Simulation summary

Within r2SCAN on r2SCAN+rVV10 geometries, a slab model of the monoclinic Hf0.5Zr0.5O2 (001) surface (P21/c, free-standing, 6 cation layers) (2×1 lateral cell, Hf and Zr alternating plane by plane, bare surfaces, 1 Ca on Hf sites and 1 O vacancy per 53 Å² cell, dopants in the middle layers) (remark: not checked against measurements; its sign can depend on which middle layer the dopants took) is found to have a change on doping in the vacuum-level step (face with the higher vacuum level before doping minus face with the lower vacuum level before doping) of 0.36 eV. a free-standing (-111) film of 6 cation layers cut from monoclinic (P21/c) HfO2 (with 2 H2O taken up on each face, doped with 2 N for O and 1 O vacancy per 44 Å² cell, dopants in the second cation layer) was studied in LDA on r2SCAN+rVV10 geometries (remark: not checked against measurements; sensitive to the arrangement of H), where its change on doping in the vacuum-level step (face near the dopants minus far face) equals 0.28 eV. a slab model of the orthorhombic Pca21 HfO2 (111) surface (free-standing, 6 cation layers) (bulk polarization along c, 1×2 supercell (90 Å²) containing 2 Y in place of Hf in the central layers and 1 O vacancy, with 2 OH⁻ bound to the positive termination and as many H⁺ to the negative) was studied in r2SCAN+rVV10 (remark: not checked against measurements; sensitive to the arrangement of H; its sign can depend on which middle layer the dopants took), where its change on doping in the vacuum-level step (polarization's positive face minus polarization's negative face) equals -0.43 eV. a slab model of the orthorhombic Pca21 HfO2 (010) surface (free-standing, 6 cation layers) (polar axis along c, 2×1 cell, no passivation, 2 Hf replaced by Al with 1 vacant O site(s) per 53 Å² cell, dopants in the middle layers) was studied in LDA on r2SCAN+rVV10 geometries (remark: not checked against measurements; the doped film is only metastable; its sign can depend on which middle layer the dopants took), where its change on doping in the vacuum-level step (face with the higher vacuum level before doping minus face with the lower vacuum level before doping) equals 0.23 eV. a slab model of the orthorhombic Pca21 HfO2 (111) surface (free-standing, 6 cation layers) (P ∥ c, 1×2 supercell of area 90 Å², 2 OH⁻/H⁺ adsorbate pairs on the +/− polar faces, 2 La on Hf sites plus 1 V_O, dopants in the first cation layer at the + face) was studied in r2SCAN+rVV10 (remark: not checked against measurements; sensitive to the arrangement of H), where its change on doping in the vacuum-level step (polarization's positive face minus polarization's negative face) equals -0.26 eV. Within LDA on r2SCAN+rVV10 geometries, a T-phase (P42/nmc) ZrO2 (101) film with 6 layers of metal ions and vacuum on both sides (indexed on a 3.6 × 3.6 × 5.2 Å cell, with 2 H2O taken up on each face, doped with 1 Ge for Zr per 45 Å² cell, dopants in the second cation layer) (remark: not checked against measurements; sensitive to the arrangement of H) is found to have a change on doping in the vacuum-level step (face near the dopants minus far face) of 0.24 eV. Within PBEsol on r2SCAN+rVV10 geometries, a slab model of the orthorhombic Pca21 Hf0.5Zr0.5O2 (111) surface (free-standing, 6 cation layers) (polar axis c, Hf and Zr in alternate planes, with 1 × (OH⁻ added on the positive face and H⁺ added on the negative face), doped with 1 Si for Hf per 45 Å² cell, dopants in the outermost cation layer at the polarization's positive face) (remark: not checked against measurements; sensitive to the arrangement of H) is found to have a change on doping in the vacuum-level step (polarization's positive face minus polarization's negative face) of -0.27 eV. Within LDA on r2SCAN+rVV10 geometries, a free-standing (-111) film of 6 cation layers cut from monoclinic (P21/c) ZrO2 (with 2 H2O taken up on each face, doped with 1 Si for Zr per 44 Å² cell, dopants in the second cation layer) (remark: not checked against measurements; sensitive to the arrangement of H) is found to have a change on doping in the vacuum-level step (face near the dopants minus far face) of -0.56 eV. Within PBEsol on r2SCAN+rVV10 geometries, a free-standing (100) film of 6 cation layers cut from polar orthorhombic (Pca21) Hf0.5Zr0.5O2 (polar axis c, Hf and Zr in alternate planes, 1×2 cell, bare, doped with 1 Y for Hf and 1 interstitial H per 51 Å² cell, dopants in the middle layers) (remark: not checked against measurements; the doped film is only metastable; its sign can depend on which middle layer the dopants took) is found to have a change on doping in the vacuum-level step (face with the higher vacuum level before doping minus face with the lower vacuum level before doping) of -0.31 eV. a wurtzite ZnO (0001) slab model (space group P63mc, 7 cation layers, no substrate) (2×2 lateral cell, 2 adsorbed OH⁻ on the positive polar face and 2 H⁺ on the negative one, 1 Be on Zn sites per 36 Å² in the first cation layer of the negative face) was studied in PBEsol on r2SCAN+rVV10 geometries (remark: not checked against measurements; sensitive to the arrangement of H), where its change on doping in the vacuum-level step (polarization's positive face minus polarization's negative face) equals 0.02 eV. Within PBEsol on r2SCAN+rVV10 geometries, a slab model of the orthorhombic Pca21 ZrO2 (111) surface (free-standing, 6 cation layers) (P ∥ c, 1 × (OH⁻ at +P, H⁺ at −P), 2 Gd_Zr + 1 V_O per 46 Å² cell, dopants in the +P surface cation layer) (remark: not checked against measurements; includes a lasting rearrangement of the host; sensitive to the arrangement of H) is found to have a change on doping in the vacuum-level step (polarization's positive face minus polarization's negative face) of -0.79 eV. Within PBEsol on r2SCAN+rVV10 geometries, a free-standing (001) film of 6 cation layers cut from polar orthorhombic (Pca21) HfO2 (polar axis c, 1×2 cell, with 2 × (OH⁻ added on the positive face and H⁺ added on the negative face), doped with 2 Lu for Hf and 1 O vacancy per 52 Å² cell, dopants in the outermost cation layer at the polarization's negative face) (remark: not checked against measurements; sensitive to the arrangement of H) is found to have a change on doping in the vacuum-level step (polarization's positive face minus polarization's negative face) of -0.91 eV.